Computed values

r²SCAN predicts that interstitial O at the Σ17 (1 5̄ 5)/(7̄ 1̄ 1) asymmetric grain boundary (61.9°) in fluorite CoSi₂ (rank 55 among 77 sites, lowest MLIP energy first, solute density 0.99 nm⁻²) (remark: not checked against measurements; may depend on the cell's size) has a segregation energy ΔE_seg from the energetically preferred site in bulk CoSi₂ (negative = attractive) of 0.31 eV.